First-principles data

Ba₄Te₃O (space group Pm3̄m)
functional: OFR2
remark: doubtful: the cell and its end members may not have kept one structure
formation energy referenced to the Fm3̄m phases of BaO and BaTe: 323.4 meV atom⁻¹